First-principles data

compound & symmetry & theory & remark & bulk over shear modulus & longitudinal sound speed [km/s] & transverse sound speed [km/s] & mean sound speed [km/s] & Debye temperature [K] & minimum lattice thermal conductivity [W/(m K)] \\
\hline
Zr$_{4}$AsSe$_{5}$ & C2/m & r²SCAN & metallic, and in good metals electrons carry most of the heat & 1.61 & 4.53 & 2.64 & 2.93 & 303 & 0.66 \\